{"compound": "non-crystalline Ta54Al36N10", "system": "melt-quenched", "method": "r2SCAN on PBEsol geometries", "remark": "a learned potential made the glass", "density of states at the Fermi level [states/(eV atom)]": 0.48}
{"compound": "zinc-blende gallium arsenide", "system": "As_Ga-B_Ga, charge +1, Cs symmetry, atom: the defect's B, with 4 As as neighbours", "method": "r²SCAN", "highest local vibrational mode (LVM) frequency with only this atom allowed to move [cm⁻¹]": 485, "second-highest vibrational wavenumber from the single-atom partial Hessian (all other atoms frozen) [cm⁻¹]": 482, "Einstein wavenumber along the softest principal axis (all other atoms fixed) [cm⁻¹]": 474}
{"compound": "HfSiO4 (hafnium silicate)", "space_group": "No. 141", "system": "Cu_Hf defect, charge +1, spin 2, about C1 symmetry, nucleus: O with 1 Si at 1.67 Å and 1 Hf at 2.15 Å, 2.94 Å from the atom with the most spin", "method": "PBEsol on HSE06 geometries", "remark": "a lower, rearranged state exists", "isotropic hyperfine interaction with the oxygen-17 nucleus [MHz]": -6.02, "uniaxial hyperfine constant b of the oxygen-17 nucleus (A∥ = a + 2b) [MHz]": -18.8, "¹⁷O quadrupolar coupling constant CQ [MHz]": -6.83, "Voronoi spin population of the atom [electrons]": 0.540}
{"compound": "V_O plus 2 N replacing 2 neighboring O, near the a-ZrO2/a-Al2O3 heterointerface", "system": "0.1 Å into the amorphous Al2O3 from interface 1", "method": "HSE", "remark": "one site in one model; involves a charge at which two N have bonded as N2 or its anion; a nearby site is lower; a lower state of another sort isn't counted; includes a wider rearrangement of the stack; this method missed its lab check", "(+5/+3) charge transition level above the a-ZrO2 VBM [eV]": 2.23, "(+4/+3) charge transition level above the a-ZrO2 VBM [eV]": 2.29, "(+3/+2) charge transition level above the a-ZrO2 VBM [eV]": 2.33}
{"compound": "hydroxylated m-HfO2(-111) (2.3 terminal OH nm⁻², 2.3 bridging OH nm⁻²)", "system": "reaction O-H* + O-AlMe2* → (O)2AlMe* + CH4 (later ligand exchange; following O-H* + AlMe3 → O-AlMe2* + CH4; the grafted Al is bonded to one O and one OH of the surface), 1.31 nm² cell", "method": "rev-vdW-DF2//r2SCAN+rVV10", "remark": "r2SCAN+rVV10 missed its lab check on barriers", "Ea [eV]": 1.23, "back-reaction barrier from the surface-bound products [eV]": 1.16}
{"compound": "gas-phase dissociative ionization e⁻ + SnH(NMe2) → SnH + NMe2⁺ (rearranged) + 2 e⁻", "method": "r2SCAN-D4//ωB97X-D3(BJ)", "remark": "not checked against measurements", "0 K thermochemical threshold energy [eV]": 8.54}
{"compound": "HfZrO4 (HZO)", "space_group": "No. 7", "system": "F_O-Si_Hf, polar orthorhombic phase, Hf and Zr in alternate (001) planes, charge 0, spin 1/2, on the O site with 2 Hf and 1 Zr at a mean 2.11 Å, about C1 symmetry, nucleus: Hf with 7 O at 2.03 to 2.26 Å, 3.39 Å from the atom with the most spin", "method": "DD-PBE0 on HSE06 geometries", "remark": "this charge is never the stable one; the isotropic part lacks core polarization", "¹⁷⁷Hf Fermi contact hyperfine interaction [MHz]": 16.2, "dipolar ¹⁷⁷Hf hyperfine coupling constant T (A∥ = a_iso + 2T) [MHz]": 1.07}
{"compound": "thermal atomic layer deposition of Co on Co(0001) using Co(CH2CHCH2)(CO)3, O2 and NH3, pulsed in that order", "system": "doses: 10 Pa for 2 s then 100 Pa for 10 s then 100 Pa for 10 s, with 5 s purges", "method": "a mean-field microkinetic model on RPBE//rev-vdW-DF2 (worse than guessing on published processes)", "remark": "this model missed its lab check; the model has no sink for the precursor's carbon, so any that stays limits growth; saturation is unsure, as dense layers rebuild the surface; self-limited growth", "net areal density of Co atoms added per cycle at 200 °C [atoms/nm²]": 1.4, "net areal density of Co atoms added per cycle at 300 °C [atoms/nm²]": 1.9, "net areal density of Co atoms added per cycle at 400 °C [atoms/nm²]": 2.0}
{"compound": "otherwise H-passivated Si(001)-(2 × 1) surface", "system": "reaction Si(SiH3)4(g) → Si(SiH3)3* + SiH3* (dissociative adsorption) at the two atoms of one dimer (bare Si and bare Si), 2.36 nm² cell", "method": "RPBE//r2SCAN+rVV10", "remark": "r2SCAN+rVV10 missed its lab check on barriers", "intrinsic activation energy (adsorbed state to transition state) [eV]": 0.86, "energy of the activated complex with the isolated reactants taken as zero [eV]": 1.35, "barrier ΔE‡ to the back reaction [eV]": 2.59, "effective activation barrier E_eff (maximum height of any state above any preceding state) [eV]": 1.35}
{"compound": "clean AlAs(110)", "system": "reaction Zn (adatom) + Al (top layer) → Zn (top layer) + Al (adatom) (incorporation of an adatom), 1.36 nm² cell", "method": "rev-vdW-DF2//r2SCAN+rVV10", "remark": "not checked against measurements", "E_inc, negative when favourable [eV]": 0.22}
{"compound": "3C-silicon carbide", "system": "Mg_Si defect, 3C polytype, charge 0, spin 1, about C3v symmetry, nucleus: C with 3 Si at 1.82 Å and 1 Mg at 2.04 Å, 3.44 Å from the atom with the most spin", "method": "r2SCAN on HSE06 geometries", "Voronoi spin population of the atom [electrons]": 0.015}
{"compound": "bilayer of BiTeI (Te-Bi-I from the bottom) on BiTeI (I-Bi-Te from the bottom) in AcB CaB stacking", "system": "sites lettered from the bottom, anions in capitals", "method": "LDA", "remark": "not checked against measurements", "interlayer distance between facing atomic planes [angstrom]": 2.869, "electrostatic potential of the top vacuum region relative to the bottom one [mV]": -62.2, "rigid-layer shear (C) mode frequency [cm⁻¹]": 16.2, "layer-breathing phonon frequency with the layers treated as rigid [cm⁻¹]": 26.3, "average electrostatic potential at the top-layer atoms relative to the bottom-layer atoms [mV]": -57.4}
{"compound": "gaseous Pd(acac)", "system": "name: (acetylacetonato)palladium", "method": "binary-encounter-Bethe (BEB) theory on G0W0 levels//ωB97X-D3(BJ)", "remark": "not checked against measurements", "⟨σ_ion v⟩ for Maxwellian electrons at kT_e = 2 eV [m³/s]": 9.4e-16, "⟨σ_ion v⟩ for Maxwellian electrons at kT_e = 3 eV [m³/s]": 6.3e-15, "⟨σ_ion v⟩ for Maxwellian electrons at kT_e = 5 eV [m³/s]": 3.5e-14, "⟨σ_ion v⟩ for Maxwellian electrons at kT_e = 10 eV [m³/s]": 1.7e-13}
{"compound": "Ta (tantalum)", "space_group": "No. 229", "system": "rhenium replacing tantalum at the pure edge (1/2)⟨111⟩ dislocation, Burgers vector 1/2⟨111⟩, line along ⟨112⟩, glide plane (110), one defect per 8.0 Å of line", "method": "RPBE on PBEsol geometries", "remark": "the same calculation in r2SCAN missed its lab check", "defect–dislocation interaction energy, with attraction counted as positive [eV]": 0.11}
{"compound": "YCoSi2", "space_group": "Cmcm", "method": "RPBE", "remark": "not checked against measurements", "AFS (sum of spin-up and spin-down) [Å⁻²]": 23.9, "average Fermi velocity [×10⁵ m/s]": 5.29, "density of states at the Fermi level [states/(eV atom)]": 0.490}
{"compound": "I loss from AlI3* to give AlI2* and I* on the Al-terminated (110) facet of Al3Ti already carrying 17.9 Ti adatoms per nm²", "system": "1.4 nm² cell", "method": "RPBE//rev-vdW-DF2", "remark": "the surface itself rearranges; the program warned about an electronic state; the saddle is mainly another motion than the bond's breaking; the clean surface's value is doubtful; further bonds break past the saddle; it binds differently on the clean surface", "transition-state destabilization relative to the clean surface, both energies referenced to the gas (positive = less stable) [eV]": -1.58}
{"compound": "amorphous In-Ga-Zn oxide (In:Ga:Zn = 1:1:2)", "system": "random O atom, defect-free", "method": "r2SCAN with a full core hole", "remark": "such values missed their lab check; a learned potential made the glass", "normalized first moment of the O K-edge XAS (528 to 548 eV, 1 eV broadening, aligned to the measured ZnO peak), averaged across the 3 sites with bonds to 3 In and 1 Zn [eV]": 538.44, "site-averaged O K-edge XANES centroid for O coordinated by 1 In + 1 Ga + 1 Zn (7 sites, range 528–548 eV, broadening 1 eV, aligned to the experimental ZnO peak) [eV]": 538.55, "site-averaged O K-edge XANES centroid for O coordinated by 1 In + 1 Ga + 2 Zn (6 sites, range 528–548 eV, broadening 1 eV, aligned to the experimental ZnO peak) [eV]": 538.55, "normalized first moment of the O K-edge XAS (528 to 548 eV, 1 eV broadening, aligned to the measured ZnO peak), averaged across the 3 sites with bonds to 1 In and 2 Zn [eV]": 538.39, "normalized first moment of the O K-edge XAS (528 to 548 eV, 1 eV broadening, aligned to the measured ZnO peak), averaged across the 9 sites with bonds to 1 In and 3 Zn [eV]": 538.61, "center of gravity of the O K-edge absorption from 528 to 548 eV (mean of the 3 sites coordinated to 4 Zn, 1 eV broadening, energy scale calibrated to the measured ZnO peak) [eV]": 538.46}
{"compound": "surface reaction Ru(CH2C(CH)CH2)(CO)3(ads) → Ru(CO)3(ads) + CH2C(CH)CH2(ads) on RuAl(110) with mixed Al/Ru termination", "method": "optB88-vdW//rev-vdW-DF2", "remark": "the same calculation in rev-vdW-DF2 missed its lab check; a ligand is bound by another atom than usual; the barrier may be far too high, as the path may not begin at the reactant's lowest pose", "energy barrier for the surface reaction from the adsorbed initial state [eV]": 0.70}
{"compound": "bare Ru(0001)", "system": "C atom (bonded to 2 H, C and Si) of intact adsorbed Si(nPr)(OMe)3, coverage 0.63 per nm²", "method": "RPBE ΔSCF on r2SCAN+rVV10 geometries", "remark": "not checked against measurements", "core-level C 1s binding-energy shift (relative to C bonded to 2 H, C and Si in gaseous Si(nPr)(OMe)3, after adding the adsorbate-free surface's work function) [eV]": -0.55}
{"compound": "amorphous indium-zinc oxide (1:2 In:Zn)", "system": "In atom (bonded to 5 O at 2.03 to 2.28 Å), defect-free, quenched sample 4", "method": "r²SCAN", "remark": "such values missed their lab check, which had only other elements; a learned potential made the glass", "¹¹⁵In quadrupolar coupling constant C_Q [MHz]": 124, "η (EFG)": 0.68}
{"compound": "Si0.5Ge0.5(100), with OH on each dimer's Si and H on its Ge, on alternate sides of the row", "system": "F atom (bonded to Si of the surface; F-surface Si 1.65 Å) of reacted SF6 (split into F4S (with no bond to the surface) and 2 × F (on Si)), coverage 0.82 per nm²", "method": "r2SCAN+rVV10", "remark": "one random arrangement of the alloy; other products may be lower", "height above the topmost non-hydrogen atom of the adsorbate-free surface [angstrom]": -1.9}
{"compound": "wurtzite zinc oxide", "space_group": "No. 186", "system": "Pd_Zn defect, charge +1, 3 unpaired electrons, no free-carrier scattering, 1e20 defects/cm³, averaged over directions", "method": "PBEsol (partly with r2SCAN force constants) + T-matrix and Boltzmann transport", "remark": "the same calculation in r2SCAN missed its lab check on dopants that give free carriers; the defect's scattering is probably a little low; leaves out scattering by the defect's spin or reorientation", "loss of lattice thermal conductivity (LTC) at 300 K [%]": 35, "excess thermal resistivity at 300 K [m K/kW]": 12}
{"compound": "GeH(OH)2-SiH3 + HF2⁻ + NH4⁺ reaction (aqueous, Ge-Si cleavage, SiGe cluster model)", "system": "3 further explicit waters, etchant at 1 mol/L, its parts already together, associative path", "method": "ωB97M-V/SMD//B3LYP-D4", "remark": "this method missed its lab check; ωB97M-V's barriers for Ge and SiGe are far above those from measured etch rates", "activation free energy at 25 °C (largest rise from the reactants or any earlier minimum) [kJ/mol]": 150.6, "per-bond log10 TST rate (rate in s⁻¹) for 1 M preassociated etchant at T = 25 °C": -13.6}
{"compound": "CoAl (cobalt aluminide)", "space_group": "No. 221", "system": "carbon atoms inserted at random interstitial positions, 6.1 per 100 lattice sites, begun with parallel moments", "method": "GGA-PBEsol", "remark": "not fully relaxed", "mean absolute value of the on-site magnetic moments mi [Bohr magnetons]": 0.14, "highest absolute value of the atom-resolved magnetic moments mi [Bohr magnetons]": 0.70}